First-principles data

compound & space group & case & functional & remark & result \\
\hline
NiTaTi2 & #123 & - & HSE06 & - & elastic Debye temperature 381.0 K \\
Al7La2Mg & #115 & - & PBEsol & - & elastic constant C33 107.2 GPa; elastic constant C44 35.00 GPa; Poisson's ratio (Hill average) 0.303; longitudinal speed of sound in a polycrystal 5.385 km/s; transverse speed of sound in a polycrystal 2.862 km/s; elastic Debye temperature 343.2 K \\
K2SCl4I2 & #87 & - & r²SCAN & - & formation energy -1.03 eV per atom \\
LiSc2NbO6 & R3 & - & LDA & doubtful: it includes the strain energy of another functional's geometry & formation energy -3.41 eV per atom \\
Na2TlAsSe4 & I-42m & - & LDA & - & volume 26.7 Å³ per atom \\
Pt2RuV & #123 & - & r²SCAN+rVV10 & doubtful & net magnetic moment 0.12 μB per atom \\
TaGeAs & #107 & - & LDA & - & elastic constant C13 85.56 GPa; elastic constant C33 322.2 GPa; elastic constant C44 111.5 GPa; Poisson's ratio (Hill average) 0.224; longitudinal speed of sound in a polycrystal 5.238 km/s; transverse speed of sound in a polycrystal 3.126 km/s \\
Pt3TeS2Se3 & #8 & -1% strain applied along the [010] axis & r²SCAN+rVV10 & - & energy relative to the unstrained cell 0.823 meV/atom; uniaxial stress, positive in tension -1.211 GPa \\
HfRb2Br4I2 & #12 & +2.4% axial strain along [010] at fixed cross-section & r²SCAN & without LO-TO splitting & highest zone-center phonon frequency 193 cm⁻¹ \\
BaScHg2Al2 & P-3m1 & - & LDA (VWN) & - & density of states within about 0.2 eV of the Fermi level 0.539 states/eV per atom \\
TaNb3Au6 & Amm2 & - & PBEsol & - & formation energy -0.15 eV per atom \\
HfAg2 & P4/nmm & at 5 GPa & r²SCAN+SOC & - & density of states within about 0.2 eV of the Fermi level 0.330 states/eV per atom \\
Al3Ir4W & #123 & - & PET-OMat-S (machine-learned potential) & - & elastic constant C44 157.7 GPa; Poisson's ratio (Hill average) 0.268; longitudinal speed of sound in a polycrystal 5.348 km/s; transverse speed of sound in a polycrystal 3.012 km/s; elastic Debye temperature 413.4 K \\
magnesium metaborate & #15 & - & r²SCAN+rVV10 & - & volume 7.8 Å³ per atom \\
AlCuPd2 & #123 & - & SevenNet-l3i5 (machine-learned potential) & - & volume 14.0 Å³ per atom \\
In2KCsCl6 & #146 & - & r²SCAN & - & static dielectric constant 11.1 \\